Simulation summary

AM05 predicts that Al2Ga2NPAs2 (C2) has an E_mix (ref. Ga4NPAs2 and Al4NPAs2, both I-42m) of -0.667 meV per atom.